HfZr3N (hafnium zirconium nitride) (No. 31), (010) surface / r2SCAN / vacuum work function 3.5 eV
CuPt2Se4 (P2/m), neutral Se vacancy / r²SCAN+rVV10 / vacancy-induced Δμ_tot 0.00 μB
boron carbide (B13C2), (0001) surface / r2SCAN / vacuum work function 5.3 eV
orthorhombic Y2Mo3O12 (Pbcn), As on Mo's site / the study of a defect (r²SCAN, against HSE06's band edges, with one trapped carrier's self-interaction removed) / defect formation energy for a midgap Fermi level, minimized over the allowed atomic chemical potentials 1.82 eV
SrMnSbF (No. 129) / r2SCAN / compression modulus 50 GPa
Rb2MgBr4 (rubidium magnesium bromide) (No. 139), (001) surface / r²SCAN+rVV10 / valence band maximum below the vacuum level 6.1 eV
V4SiC2 (No. 63), He_i / r2SCAN / Eb of one added He atom -4.19 eV / ΔV_rel(He_i) 7.1 Å3 / change in total magnetization of the cell upon insertion of one He atom 0.00 μB
ErRhP (erbium rhodium phosphide) (No. 109) / r2SCAN / density 9.26 g/cc / decomposition energy (negative if stable) 15 meV per atom / DOS at EF 0.41 per eV per atom
Ti2Sn3O10 (titanium tin oxide) (No. 136) / r2SCAN / energy gain upon hole self-trapping 0.379 eV / separation between the STH level and the top of the valence band 1.50 eV
Ag2CdSnSe2S2 (010) (No. 7) / the study of adsorption in HSE06+D4 (starting from r²SCAN+rVV10's structures) (remark: at this coverage) / adsorption energy of hydrogen from HSE06 with the D4 dispersion correction 1.09 eV
perovskite BaSnO3, v_O / the study of a defect (r²SCAN, against HSE06's band edges) / defect formation energy for a midgap Fermi level, minimized over the allowed atomic chemical potentials -1.15 eV
Zr-Zn-Ga compound Zr2ZnGa2 (No. 127), (210) surface / r2SCAN / vacuum work function 4.3 eV